{"formula": "monoclinic Ag3AuIn4N4I4", "sg": "C2, No. 5", "xc": "PBE+D3(BJ)", "cell volume per atom [Å3/atom]": 25}
{"formula": "willemite-II silicon nitride", "case": "neutral Si vacancy defect (Vac_Si), 28-atom supercell", "xc": "GGA-PBE", "mean outward NN displacement Δr around the defect [angstrom]": 0.137, "largest atomic shift in the host crystal [angstrom]": 0.165}
{"formula": "cubic aluminum phosphide", "case": "(110) surface, film 9.7 angstroms in thickness", "xc": "GGA-PBE", "γ_surf [J m-2]": 0.9}
{"formula": "monoclinic SbGaSe2S", "sg": "Pm, No. 6", "xc": "PBE+D3(BJ)", "formation energy [eV per atom]": -0.4}
{"formula": "trigonal Ga2AlAs3", "sg": "P3m1, No. 156", "case": "(11-20) surface, film 10.0 angstroms in thickness", "xc": "GGA-PBEsol", "γ_surf [J m-2]": 0.7}
{"formula": "CdIn2", "case": "(001) film, approx. thickness: 8 Å, orientation: {111} (parent cubic basis)", "xc": "GGA-PBEsol", "remark": "doubtful: the k-mesh, or the interpolation on it, may be too coarse", "density of states within about 0.2 eV of the Fermi energy [states/eV per atom]": 0.642}
{"formula": "3R-WS2", "sg": "R3m", "xc": "rev-vdW-DF2", "remark": "doubtful: it includes the strain energy of another functional's geometry", "formation energy [eV per atom]": -1.0, "experiment": "WS2 (C7, P63/mmc): formation enthalpy -259.4 kJ/mol (298.15 K)"}
{"formula": "monoclinic Ge5SSe2Te2", "sg": "Cm, No. 8", "case": "(010) surface, film 4.0 angstroms in thickness", "xc": "GGA-PBEsol", "γ_surf [J m-2]": 0.3}
{"formula": "CaZnF4", "sg": "I41/a", "case": "neutral F vacancy, 24-atom cell", "xc": "GGA-PBEsol", "calculated largest spacing between adjacent energy levels near the Fermi level [eV]": 3.372, "calculated HOMO-LUMO gap [eV]": 0.301}
{"formula": "orthorhombic AuIn4", "sg": "Ccce, No. 68", "case": "(110) surface, film 5.7 angstroms in thickness", "xc": "SevenNet-0 (machine-learned potential)", "γ_surf [J m-2]": 0.3}
{"formula": "hexagonal TiZr5N6", "sg": "P-6m2, No. 187", "case": "Zr-site Nb (Nb_Zr) (site 2 of 3), 5% Nb substitution", "xc": "r²SCAN", "density of states within about 0.4 eV of the Fermi energy [states/eV per atom]": 0.286}
{"formula": "orthorhombic MgSe2O5 (magnesium diselenite)", "sg": "Pbcn, No. 60", "xc": "r²SCAN", "lattice constant a [angstrom]": 6.826, "lattice parameter b [angstrom]": 10.38, "length of lattice vector c [angstrom]": 6.014}